{"formula": "monoclinic HfO2", "sg": "P21/c", "case": "N on O's site, charge +2, at a 3-fold site of O, C1 symmetry, atom: the defect's N, with 1 O and 2 Hf as neighbours", "xc": "DFT-r2SCAN", "on-site force constant along the stiffest axis (all other atoms fixed) [eV/Å²]": 30.0, "on-site IFC (intermediate axis, other atoms fixed) [eV/Å²]": 17.5, "on-site IFC (softest axis, other atoms fixed) [eV/Å²]": 6.21}
{"formula": "ZnGaInO4", "sg": "P2/m", "case": "oxygen self-interstitial paired with aluminum substituting for zinc, Ga and Zn ordered in rows, charge +1, C1 symmetry, atom: the defect's O, with 1 O, 1 Ga and 1 Al as neighbours", "xc": "DFT-r2SCAN", "on-site force constant along the stiffest axis (all other atoms fixed) [eV/Å²]": 32.8, "on-site IFC (intermediate axis, other atoms fixed) [eV/Å²]": 23.8, "on-site IFC (softest axis, other atoms fixed) [eV/Å²]": 3.59}